Crystal & Symmetry & Case & Functional & Remark & Result \\
\hline
GaMoTa2 & P4/mmm, No. 123 & - & PBEsol & - & C13 155.3 GPa; C33 321.1 GPa; C44 106.7 GPa; Hill-averaged Poisson ratio 0.314; polycrystalline longitudinal elastic wave velocity vl 4.939 km s⁻¹; vt (polycrystal) 2.572 km s⁻¹ \\
AgBiSn & R-3m, No. 166 & - & r2SCAN+SOC & - & DOS within ~0.4 eV of EF 0.307 states/eV per atom \\
La3BiSe2 & P-3m1 & I substituting for Se, 1 in 8 & PBEsol & - & ΔE_sub 1.54 eV \\
β′-AlNi2Ti & - & (110) facet, 6.2-Å-thick slab & WC & - & electron work function 4.24 eV \\
zirconium monophosphide (ZrP) & R3m, No. 160 & arsenic substitutional on phosphorus (site 2 of 2), substitution level 1/14 & r²SCAN & - & ΔE_sub 0.69 eV \\
Sc2Rh4Pt2B & I4/mmm & (101) surface, 18.4 Å film & r²SCAN & - & calculated VBM–CBM gap 0.00 eV \\
Cu8Ti & I4/mmm, No. 139 & (100) facet, 7.7-Å-thick slab & r2SCAN+D3(BJ)-ATM & - & DOS within ~0.2 eV of EF 0.570 states/eV per atom \\
GeIn2Te & I-42d, No. 122 & (110) facet, 6.8-Å-thick slab & HSE06 & - & mean nearest-neighbor separation 2.710 Å; separation of the film's two opposite outermost atomic planes 5.785 Å; minimum atomic pair distance r_min 2.631 Å \\
CaPt4Ag & F-43m & neutral Pt vacancy, 24-atom cell, from the pure elements & PET-OMat-S (machine-learned potential) & - & formation energy 1.63 eV \\
Pt3S2Se6V & Pm, No. 6 & atomically thin sheet, number of layers: 2 & HSE06+D3(BJ) & - & ionization potential 5.60 eV \\
CoFe6Ge & P4/mmm, No. 123 & neutral germanium on the cobalt site, supercell of 32 atoms & PBEsol+DMFT & - & maximum dynamically screened moment of a d shell in the paramagnetic state 2.232 Bohr magnetons; max. instantaneous d moment 2.531 Bohr magnetons \\
SbSr2 & I4/mmm, No. 139 & (100) facet, 4.9-Å-thick slab & HSE06 & - & calculated direct gap Eg,dir 0.719 eV \\
GeIr3Mn3Si2Zr3 & Imm2, No. 44 & - & DD-PBE0 & - & calculated VBM–CBM gap 0.85 eV \\
Al7Ga5 & C2/m, No. 12 & (100) facet, 19.7-Å-thick slab & OFR2 & doubtful: it includes the strain energy of another functional's geometry & surface energy σ 0.67 J m-2 \\
In7N2PAs4 & Imm2 & - & r²SCAN & - & a-axis lattice constant 4.089 Å; unit-cell edge length b 4.091 Å; c 39.80 Å \\
SiSn & P-3m1, No. 164 & - & r²SCAN & - & formation enthalpy 0.14 eV atom⁻¹ \\